Simulation summary

| Crystal | Symmetry | System | Theory | Remark | Result |
|---|---|---|---|---|---|
| Sm3BeAlO7(11-20) surface | P6_3, hexagonal | - | r2SCAN meta-GGA | on (11−20), C next to Sm, H to O | r²SCAN co-adsorption energy of adjacent CH4 fragments 0.51 eV |
| Y3ThGe3 | R3c | - | r2SCAN meta-GGA | - | formation energy per atom -0.92 eV per atom |
| MgAu2HfO4 | P2/m, monoclinic | - | r2SCAN meta-GGA | - | mean atomic volume 13.6 Å^3/atom |
| RbLiSn2 | R-3m, rhombohedral | - | r²SCAN+rVV10 | - | formation energy per atom -0.33 eV per atom |
| La12AgTa3O28(001) surface | P2/m, monoclinic | - | r2SCAN meta-GGA | - | γ_surf 0.97 J m⁻² |
| BaHfSbP | P4/nmm | - | r²SCAN+rVV10 | - | density ρ 6.31 g cm⁻³; energy above the lowest-energy combination of other phases 178 meV per atom; cohesive energy of the solid 4.99 eV per atom; N(E_F) 0.13 per eV per atom |
| ScTaO4 | I-4m2 | - | HSE06 hybrid DFT | - | calculated smallest direct band-gap energy E_g,dir 4.56 eV; calculated electronic band gap E_g with SOC included 4.26 eV |
| BiFe2O5 | Pbam | - | r²SCAN+U | - | G 64 GPa; elastic modulus (E) 161 GPa |
| Ta2N3(001) surface | P-4m2, tetragonal | slab: large | RPBE | - | H adsorption energy (RPBE) -0.68 eV; Cl adsorption energy (RPBE) 0.22 eV; RPBE adsorption energy of H relative to that of Cl -0.90 eV |
| AgW13Te4Se22 | R3, rhombohedral | - | r²SCAN+rVV10 | - | mean atomic volume 23.1 Å^3/atom |
| perovskite CsCdF3 | - | - | r²SCAN+rVV10 | - | mean atomic volume 17.6 Å^3/atom |
| Cs7CuPt4Br8Cl16 | Cm, monoclinic | - | HSEsol | - | net spin moment 0.00 μB/atom |
| SrCaHf2O6(110) surface | P4_2mc, tetragonal | - | r²SCAN+rVV10 | perhaps lowered by a distortion | γ_surf 2.53 J m⁻² |
| Cs2Li2SeS | P-6m2, hexagonal | - | HSE06 hybrid DFT | - | calculated smallest direct band-gap energy E_g,dir 2.94 eV; calculated electronic band gap E_g with SOC included 2.82 eV; density ρ 3.67 g cm⁻³; energy above the lowest-energy combination of other phases 89 meV per atom |
| Cd2Ga6S11 | C2, monoclinic | - | r2SCAN meta-GGA | - | mean atomic volume 22.7 Å^3/atom |
| LiSr2Nb5O10 | Cmc21 | - | HSE06 hybrid DFT | - | calculated smallest direct band-gap energy E_g,dir 2.38 eV |
| Ta2WB2(001) surface | Pmmn, orthorhombic | - | RPBE | on (001), nearest to Ta | activation barrier E_a for dissociating gaseous N2 on the surface, calculated with the RPBE functional 0.01 eV |
| IrPd11Au4Sn10Sb6 | P-3m1, trigonal | - | DFT-LDA | - | formation energy per atom -0.41 eV per atom |
| LiAgMg2Pd(PO4)2(SO4) | C2/c, monoclinic | - | r²SCAN+rVV10 | - | bulk elastic modulus 106 GPa |
| BaSr2(AsO4)2 | R-3m, rhombohedral | - | r2SCAN meta-GGA | - | mean atomic volume 14.4 Å^3/atom |
| Ca2HfO4 | Pmc21 | compare: mixture | PBEsol against the same mixture relaxed again | - | formation energy with respect to competing phases (PBEsol) 48 meV per atom |
| NaGeP | R3m, rhombohedral | - | HSE06+D3 | - | net spin moment 0.00 μB/atom |
| Zn4In | Cmcm, orthorhombic | - | r2SCAN meta-GGA | - | formation energy per atom 0.07 eV per atom |
| Mn2Rh3Bi | P-3m1 | - | r2SCAN meta-GGA | - | density ρ 11.08 g cm⁻³; energy above the lowest-energy combination of other phases 41 meV per atom; cohesive energy of the solid 4.49 eV per atom; N(E_F) 0.29 per eV per atom |
| CsSmP2S6 | P2_1, monoclinic | - | HSE06 hybrid DFT | 4f levels left out | calculated smallest direct band-gap energy E_g,dir 3.71 eV; calculated electronic band gap E_g with SOC included 3.67 eV |
| NaY2O2 | I4/mmm, tetragonal | - | r²SCAN+rVV10 | - | G 20 GPa; elastic modulus (E) 48 GPa |
| ThCN | C2/m, monoclinic | treated as non-magnetic | r2SCAN meta-GGA | - | mean atomic volume 17.0 Å^3/atom |
| LaAlN2 | I-42d, tetragonal | - | r²SCAN+rVV10 | - | bulk elastic modulus 144 GPa |
| Tl2Si2O5 | Fm-3m, cubic | - | HSE06 hybrid DFT | - | calculated smallest direct band-gap energy E_g,dir 4.03 eV; calculated electronic band gap E_g with SOC included 3.93 eV; density ρ 4.72 g cm⁻³; energy above the lowest-energy combination of other phases -19 meV per atom |
| LiBiTiO4 | P21/c | (100) surface, against: CdTe | HSE06, as a correction to r²SCAN+rVV10 | - | IP (HSE06) 5.09 eV; EA (HSE06) 1.50 eV |
| InGaW3O12 | P213 | - | DFT (PBEsol) | with most of the surface rearranged | equilibrium crystal shape (ECS) flatness 1; elongation of the Wulff shape 1; Wadell sphericity of the Wulff polyhedron 0.92 |
| HgCdAs4 | F222, orthorhombic | - | r²SCAN+rVV10 | - | formation energy per atom -0.04 eV per atom |